{"compound": "Rb2UTe3", "space_group": "C2/m, #12", "method": "r²SCAN+rVV10", "electron mass (along a) [m_e]": 4.3, "electron mass (along b) [m_e]": 6.2}